At the r2SCAN+rVV10 level, FeLa2LiO6 [R-3] shows a formation enthalpy of -2.85 eV/atom.
According to r2SCAN, BKPt2 [I4/mmm] has a formation enthalpy of -0.30 eV/atom.
According to r2SCAN+rVV10, Hf2I2Ir [R-3m] has a formation enthalpy of -0.87 eV/atom.
According to r2SCAN, CuNi4Si3Y [Cmcm] has a formation enthalpy of -0.31 eV/atom.
At the r2SCAN+rVV10 level, IKO3Sb2 [R3m] shows a formation enthalpy of -1.48 eV/atom.
According to r2SCAN, Ga2Lu4O [I4/mmm] has a formation enthalpy of -1.26 eV/atom.
At the r2SCAN level, AsNiSc2 [Fm-3m] shows a formation enthalpy of -0.68 eV/atom.
At the PBE level, K2SrCaBi2 [P-4m2] shows a formation enthalpy of -0.69 eV/atom.
According to r2SCAN+rVV10, F2OTe [P2_1] has a formation enthalpy of -1.83 eV/atom.
According to r2SCAN+rVV10, MnSe [Cm] has a formation enthalpy of -0.86 eV/atom. As measured, MnSe (Fm-3m) has a formation enthalpy of -0.889 eV/atom.
According to r2SCAN+U, monoclinic BiCrO3 has a formation enthalpy of -1.85 eV/atom.
According to r2SCAN, CdGeLi2 [P4/nmm] has a formation enthalpy of -0.27 eV/atom.